[r2SCAN] La2Hf2O7 (space group P21): electrons per atom (filled shells, La 5d) = 1.1, band centre from the valence band top (filled shells, La 5d) = -2.18 eV, electrons per atom (filled shells, La 4f) = 0.2, band centre from the valence band top (filled shells, La 4f) = -1.22 eV, electrons per atom (filled shells, Hf 5d) = 1.7, band centre from the valence band top (filled shells, Hf 5d) = -2.64 eV
[r2SCAN+rVV10] PbGa2I2Br2 (space group C2/m): electrons per atom (filled shells, I 5p) = 5.2, band centre from the valence band top (filled shells, I 5p) = -1.67 eV, electrons per atom (filled shells, Br 4p) = 5.3, band centre from the valence band top (filled shells, Br 4p) = -2.47 eV